a-InGaZnO4 cooled at a rate of 270 × 10¹² K/s, O atom (bonded to 2 Ga and 1 Zn; 1.97 Å from the defect) at interstitial H (charge -1; as a hydroxyl; nearest metals Zn at 2.4 Å, Ga at 2.4 Å, Ga at 2.5 Å, In at 2.7 Å and Zn at 2.7 Å); r2SCAN (remark: such values missed their lab check; a learned potential made the glass; the structure isn't a minimum in HSE06; it may ionize in a larger cell; metals trap two of the electrons, and in HSE06 such forms are almost never as stable as charge +1); ¹⁷O quadrupole coupling C_Q (eQV_zz/h) 4.92 MHz; electric-field-gradient (EFG) asymmetry η 0.63